DFT-PBEsol predicts that the (110) face of orthorhombic Ni₂CuAl (Pmm2, #25) (4.2 Å film) has a work function Φ of 4.89 eV.
r²SCAN+rVV10 predicts that the (100) surface of LiFeAs (P4/nmm) (3.7 Å film) (remark: doubtful) has a work function Φ of 4.22 eV.
DFT (LDA) predicts that the (100) face of Ruddlesden–Popper KLaTiO₄ (3.8 Å film) has an ionization potential of 5.63 eV.
DFT-PBE gives the (100) face of beta-gallium sesquioxide (17.9 Å film) an ionization potential of 7.01 eV.
DFT-r2SCAN gives the (100) face of tetragonal In₂AlP₂Sb (I4mm, #107) (3.7 Å film) a specific surface energy of 0.33 J m⁻².
DFT-PBE gives a (112̄0)-oriented slab of Ti (titanium) (about 9 Å thick, with Al for the outermost Ti) a DOS near E_F (about ±0.2 eV) of 1.350 states/eV per atom.
r²SCAN0 gives cubic Tl₃VSe₄ (I4̄3m, #217) a calculated band-gap energy of 3.11 eV.
DFT-r2SCAN gives a neutral vacant tungsten site (Va(W)) (8-fold site) in orthorhombic Nb₂W₃ (Fmmm, #69) (35-atom cell, Nb-rich) a formation energy E_f of 4.16 eV.